gas-phase ion-pair formation e⁻ + BMeCl → BMe⁺ + Cl⁻ + e⁻ by PBE0-D3(BJ)//ωB97X-D3(BJ) (remark: not checked against measurements) → thermodynamic threshold energy at 0 K 9.38 eV
gas-phase dissociative ionization e⁻ + RuCpCl → RuCl⁺ + Cp + 2 e⁻ by CCSD(T)//ωB97X-D3(BJ) (remark: not checked against measurements; some of this molecule's thresholds have a large triples correction) → thermodynamic threshold energy at 0 K 12.96 eV
gas-phase dissociative ionization e⁻ + Si(NMe2)2(OMe) → Si(NMe2)(OMe)⁺ + NMe2 + 2 e⁻ by PBE0-D3(BJ)//ωB97X-D3(BJ) (remark: not checked against measurements) → thermodynamic threshold energy at 0 K 9.82 eV
gas-phase dissociative electron attachment e⁻ + AlMe2(O2CH) → AlMe(O2CH) + CH3⁻ by ωB97M-V//ωB97X-D3(BJ) (remark: not checked against measurements) → thermodynamic threshold energy at 0 K 3.77 eV
gas-phase dissociative ionization e⁻ + GaMe2(SMe) → GaMe(SMe)⁺ + CH3 + 2 e⁻ by ωB97M-V//ωB97X-D3(BJ) (remark: not checked against measurements) → thermodynamic threshold energy at 0 K 9.56 eV
gas-phase dissociative electron attachment e⁻ + AlMe(OEt) → AlMe + OEt⁻ by B2GP-PLYP-D3(BJ)//ωB97X-D3(BJ) (remark: not checked against measurements) → thermodynamic threshold energy at 0 K 1.81 eV
reaction TaCl₄(NC₄H₈)(g) + e⁻ → TaCl₄⁺(g) + NC₄H₈(g) + 2e⁻, ligand: pyrrolidino by B2GP-PLYP-D3(BJ)//ωB97X-D3(BJ) (remark: not checked against measurements) → thermodynamic threshold energy at 0 K 10.63 eV
gas-phase dissociative electron attachment e⁻ + HfCp(NMe2)3 → Hf(NMe2)3⁻ + Cp by r²SCAN-D4//ωB97X-D3(BJ) (remark: not checked against measurements) → thermodynamic threshold energy at 0 K 4.04 eV
the gas-phase dissociative electron attachment e⁻ + CClBr3 → CBr3 + Cl⁻ by r²SCAN-D4//ωB97X-D3(BJ) (remark: not checked against measurements) → thermodynamic threshold energy at 0 K -0.85 eV
the gas-phase ion-pair formation e⁻ + CF2 → CF⁺ + F⁻ + e⁻ by CCSD(T)//ωB97X-D3(BJ) (remark: not checked against measurements) → thermodynamic threshold energy at 0 K 11.00 eV
gas-phase dissociative ionization e⁻ + SbH2(NEtMe) → SbH(NEtMe) + H⁺ + 2 e⁻ by PBE0-D3(BJ)//ωB97X-D3(BJ) (remark: not checked against measurements) → thermodynamic threshold energy at 0 K 16.17 eV
dissociation of an isolated SbFBr molecule into SbBr and F⁻ upon capture of a free electron by PBE0-D3(BJ)//ωB97X-D3(BJ) (remark: not checked against measurements) → thermodynamic threshold energy at 0 K 0.99 eV
gas-phase dissociative ionization e⁻ + GeMe3(CH2tBu) → GeMe3⁺ + CH2tBu + 2 e⁻ by ωB97M-V//ωB97X-D3(BJ) (remark: not checked against measurements) → thermodynamic threshold energy at 0 K 9.56 eV
gas-phase ion-pair formation e⁻ + Sb(vinyl)3 → Sb(vinyl)2⁺ + C2H3⁻ + e⁻ by ωB97M-V//ωB97X-D3(BJ) (remark: not checked against measurements) → thermodynamic threshold energy at 0 K 9.18 eV
reaction CH₂(g) + e⁻ → CH⁻(g) + H(g) by ωB97M-V//ωB97X-D3(BJ) (remark: not checked against measurements) → thermodynamic threshold energy at 0 K 3.06 eV
the gas-phase dissociative ionization e⁻ + HfMe(OMe) → Hf(OMe) + CH3⁺ + 2 e⁻ by r²SCAN-D4//ωB97X-D3(BJ) (remark: not checked against measurements) → thermodynamic threshold energy at 0 K 12.79 eV
dissociative electron attachment to gas-phase Pt(PF₃) giving Pt⁻ + PF₃ by r²SCAN-D4//ωB97X-D3(BJ) (remark: not checked against measurements; includes a large, rough spin-orbit shift) → thermodynamic threshold energy at 0 K 1.15 eV
reaction Al(OH)₂(g) + e⁻ → Al(OH)⁺(g) + OH(g) + 2e⁻ by PBE0-D3(BJ)//ωB97X-D3(BJ) (remark: not checked against measurements) → thermodynamic threshold energy at 0 K 12.25 eV
gas-phase dissociative ionization e⁻ + Zn(OH)(dmap) → Zn(dmap) + OH⁺ + 2 e⁻, dmap: 1-dimethylamino-2-propoxo by PBE0-D3(BJ)//ωB97X-D3(BJ) (remark: not checked against measurements) → thermodynamic threshold energy at 0 K 17.13 eV
gas-phase dissociative electron attachment e⁻ + Si(NMe2)2 → Si(NMe2)⁻ + NMe2 by PBE0-D3(BJ)//ωB97X-D3(BJ) (remark: not checked against measurements; a ground state's spin is unsure) → thermodynamic threshold energy at 0 K 3.14 eV
gas-phase dissociative ionization e⁻ + n-C3F7 → C3F6⁺ + F + 2 e⁻, parent molecule: heptafluoropropyl radical by r²SCAN-D4//ωB97X-D3(BJ) (remark: not checked against measurements) → thermodynamic threshold energy at 0 K 12.80 eV
reaction CO(OH)₂(g) + e⁻ → HOCO₂⁻(g) + H(g), parent molecule: carbonic acid by r²SCAN-D4//ωB97X-D3(BJ) (remark: not checked against measurements) → thermodynamic threshold energy at 0 K 0.98 eV
the gas-phase ion-pair formation e⁻ + C2H4 → C2H3⁺ + H⁻ + e⁻, parent molecule: ethylene by B2GP-PLYP-D3(BJ)//ωB97X-D3(BJ) (remark: not checked against measurements) → thermodynamic threshold energy at 0 K 12.71 eV
dissociative (e,2e) reaction of gas-phase GeO leading to O⁺ and atomic Ge by ωB97M-V//ωB97X-D3(BJ) (remark: not checked against measurements; an atom's spin-orbit lowering may be too small) → thermodynamic threshold energy at 0 K 20.41 eV